Sr2PdAg3Ga4 in P-4m2 by optB88-vdW => density of states within about 0.4 eV of the Fermi energy 0.505 states/eV per atom
Ti2Pd2InSb in Fdd2, Sn_In defect, 1 in 4 by MACE-MPA-0 (machine-learned potential) => substitution energy E_sub -0.59 eV
stannite Cu2CdGeSe4, Ti_Ge defect, 1 in 4 by r2SCAN0 => calculated maximum bandgap in the neighbourhood of the Fermi energy 2.103 eV, calculated HOMO-LUMO gap 2.103 eV; vs experiment: undoped Cu2CdGeSe4 (stannite, I-42m): band gap 1.29 eV (300 K, indirect)
BaVNiP2 in I-4m2 by r2SCAN meta-GGA => lowest optical phonon frequency at Γ (imaginary shown as negative) 85.55 cm^-1
Ca2IrB in R3m, Al substituting for B, 1 in 13 by r2SCAN+SOC (remark: doubtful: it includes the strain energy of another functional's geometry) => substitution energy E_sub -0.34 eV
TiNbNi2Zn2, film, in (10-10) orientation,, about 15 Å thick, with Pd for the outermost Ni by HSE06 hybrid DFT => density of states within about 0.2 eV of the Fermi energy 0.473 states/eV per atom
Ti5NbC3N3 in P3m1 by r2SCAN meta-GGA => density of states within about 0.4 eV of the Fermi energy 0.333 states/eV per atom
SrMg4Ga2 in Cmmm, (100) slab, 9.0 Å film by optB88-vdW (remark: doubtful) => density of states within about 0.2 eV of the Fermi energy 0.464 states/eV per atom
AuAl7 in Fm-3m, neutral V_Au defect, 64-atom cell by r2SCAN meta-GGA => density of states within about 0.4 eV of the Fermi energy 0.346 states/eV per atom
Co3Pt4Ni2, film, in (100) orientation,, about 8 Å thick (on the ordered crystal's own axes), with Pd for the outermost Pt by HSE06 hybrid DFT => calculated band-gap energy 0.00 eV
4Hc-TaSe2 in P63mc, C_Se defect (site 1 of 4), 1 in 24 by rVV10 => substitution energy E_sub 2.41 eV
ScRh4Ga3 in R-3m, Pd_Rh defect (8-fold site), 1 in 16 by DFT-LDA => density of states within about 0.4 eV of the Fermi energy 0.390 states/eV per atom